compound & symmetry & case & theory & remark & result \\
\hline
rhombohedral ordered CdS0.5Se0.5 & R3m & ε_biax = -2% in the (0001) plane & SevenNet-l3i5+D3(BJ) (machine-learned potential) & - & energy relative to the unstrained cell 5.305 meV/atom; mean in-plane stress, positive in tension -1.588 GPa \\
monoclinic silicon dioxide (SiO2) & Cc & uniaxial strain ε = +3% along [010] & PET-OMat-S (machine-learned potential) & - & energy relative to the unstrained cell 1.473 meV/atom; uniaxial stress, positive in tension 1.097 GPa \\
monoclinic GaAl2BAs4 & Cm & uniaxial strain ε = +0.8% along [100] & SevenNet-l3i5+D3(BJ) (machine-learned potential) & - & energy relative to the unstrained cell 0.334 meV/atom; uniaxial stress, positive in tension 0.669 GPa \\
cubic ordered Ba0.5Sr0.5TiO3 & Fm-3m & +1.12% [001]/[110] shear strain & DFT (PBE) & - & energy relative to the unstrained cell 0.566 meV/atom; shear stress 1.297 GPa \\
cubic ordered Ge0.125Si0.875 & P-43m & ε_biax = -1.2% in the (001) plane & DFT (PBE) & - & energy relative to the unstrained cell 3.116 meV/atom; mean in-plane stress, positive in tension -2.011 GPa \\
rhombohedral TiTa2NbCo8 & R3m & uniaxial strain ε = -0.8% along [0001] & MACE-MPA-0 (machine-learned potential) & - & energy relative to the unstrained cell 0.563 meV/atom; uniaxial stress, positive in tension -1.787 GPa \\
HfWTi2O8 & Pmm2 & -0.75% biaxial strain in the (001) plane & PET-MAD-S 1.6 (machine-learned potential) & doubtful: it relaxed to a cell whose proportions differ from the given one's by over 8% & energy relative to the unstrained cell 1.860 meV/atom; mean in-plane stress, positive in tension -0.778 GPa \\
monoclinic In3PAsSb & Cm & ε_biax = -1.2% in the (001) plane & MACE-MPA-0 (machine-learned potential) & - & energy relative to the unstrained cell 1.851 meV/atom; mean in-plane stress, positive in tension -0.814 GPa \\
orthorhombic TaWMo2Se8 & Pmm2 & ε_biax = +3% in the (010) plane & PBE+D3(BJ) & - & energy relative to the unstrained cell 22.86 meV/atom; mean in-plane stress, positive in tension 5.850 GPa \\
rhombohedral Ca2SrP2O8 & R-3m & uniaxial strain ε = +3.6% along [0001] & PBEsol+D3(BJ) & - & energy relative to the unstrained cell 9.145 meV/atom; uniaxial stress, positive in tension 6.881 GPa \\
orthorhombic AuTe2Cl & Cmcm & uniaxial strain ε = +1% along [100] & DFT (PBE) & - & energy relative to the unstrained cell 0.701 meV/atom; uniaxial stress, positive in tension 0.785 GPa \\
rhombohedral TiSn3S8 & R-3m & uniaxial strain ε = -1% along [1-100] & SevenNet-l3i5 (machine-learned potential) & - & energy relative to the unstrained cell 0.383 meV/atom; uniaxial stress, positive in tension -0.524 GPa \\